Computed values

| Crystal | Symmetry | Method | Result |
|---|---|---|---|
| Cs2C3HO3N3·2H2O | Imm2 | HSE06 | calculated E_g^dir 6.25 eV; calculated band-gap energy (incl. SOC) 5.97 eV |
| Sc6BiSe4 | Cmcm | r²SCAN | 4p-projected electron count per Se site in the occupied bands 4.7; occupied Se 4p band center relative to the Fermi level -5.15 eV |